[a mean-field microkinetic model on rev-vdW-DF2 (worse than guessing on published processes)] thermal ALD of Pt on Pt(111) from Pt(MeCp)(CH3)3, then O2, then H2, doses: 10 Pa for 2 s then 100 Pa for 10 s then 100 Pa for 10 s, with 5 s purges (remark: this model missed its lab check; the model has no sink for the precursor's carbon, so any that stays limits growth; no sign that the precursor is stable; the precursor may go on decomposing, so the real window may end far lower; the film may be impure): top of the ALD temperature window over a 50 to 400 °C sweep = 400 °C